Calculated properties

Q: What does r²SCAN give for In2RuO6 (P2/c)?
A: The net spin moment is 0.00 μ_B/atom.

Q: What does r²SCAN give for NpBN (Cmcm)?
A: The net spin moment is 0.00 μ_B/atom.

Task: estimate the r²SCAN result for NbFeGe (P4/nmm).
Answer: net spin moment 0.00 μ_B/atom

Q: What does r²SCAN+rVV10 give for SnSiO4 (I41/amd)?
A: The net spin moment is 0.00 μ_B/atom.